formula	symmetry	case	theory	remark	overall reaction energy per removed atom [eV]
InF$_3$(01$\bar{1}$2) slab	-	reaction In* + 3 F* + 3 CH3SH(g) → In vacancy + In(SCH3)3(g) + 3 HF(g) at a top In atom (originally bonded to 6 F), 1.17 nm² surface cell	RPBE//r2SCAN+rVV10	r2SCAN+rVV10 missed its lab check on which materials etch	2.56
β-ZrF4(100) with one added ZrF4 unit	-	reaction Zr* + 4 F* + 3 NH3(g) → ZrF(NH2)3(g) + 3 HF(g) at the added Zr atom (originally bonded to 6 F), 1.54 nm² cell	RPBE//r2SCAN+rVV10	r2SCAN+rVV10 missed its lab check on which materials etch	3.66
BaF2(111)	-	reaction Ba* + 2 F* + 2 pyridine(g) → Ba vacancy + BaF2(py)2(g) (py = pyridine) at a top Ba atom (originally bonded to 7 F), 1.48 nm² cell	r2SCAN+rVV10	not checked against measurements	4.54
FeF$_3$ bulk	R-3c	etch reaction FeF3(s) + Hhfac(g) → FeF2(hfac)(g) + HF(g)	HSE06-D3(BJ)//r2SCAN+rVV10	only r2SCAN+rVV10 has a lab check's verdict	1.78
bulk NiO	Fm-3m	etch reaction NiO(s) + 2 HCl(g) + TMEDA(g) → NiCl2(TMEDA)(g) + H2O(g) (TMEDA = tetramethylethylenediamine)	ωB97M-V//r2SCAN+rVV10	only r2SCAN+rVV10 has a lab check's verdict	-1.41
fluorinated m-ZrO$_2$($\bar{1}$11), F areal density 18.0 × 10¹⁴ cm⁻²	-	reaction Zr* + 4 F* + 4 Hacac(g) → Zr vacancy + Zr(acac)4(g) + 4 HF(g) at a top Zr atom (originally bonded to 6 F; already out on the surface, 6.4 Å from its lattice site), reconstructed surface, 1.33 nm² cell	r2SCAN+rVV10	this method missed its lab check on which materials etch; the surface has many rebuilt forms, and lower ones may exist; the surface is metastable, as it has a lower form	2.60
CuCl bulk	F-43m	etch reaction CuCl(s) + TMEDA(g) → CuCl(TMEDA)(g) (TMEDA = tetramethylethylenediamine)	r2SCAN+rVV10	-	0.28
bulk GeO2	P42/mnm	etch reaction GeO2(s) + 4 Hhfac(g) → Ge(hfac)4(g) + 2 H2O(g)	ωB97M-V//r2SCAN+rVV10	only r2SCAN+rVV10 has a lab check's verdict	1.08